First-principles data

Formula; Symmetry; System; Theory; Total magnetic moment per atom [μB per atom]
hexagonal Cu3Co5; P-6m2; +1.2% equibiaxial strain in (0001); PBE; 1.0
tetragonal ZnMn2Ni; P4/mmm; -; PBE; 1.8
monoclinic Cr2CuAgO4; C2/m; -; PBEsol; 0.8
Li2Mn3GaO8; R-3m; +0.75% shear strain between [11-20] and [0001]; r2SCAN; 0.6